CmCd3O4 in Pm-3m; LDA+U+SOC (remark: doubtful: it includes the strain energy of another functional's geometry); energy of mixing from CmO and CdO in the Fm-3m structure -76.74 meV/atom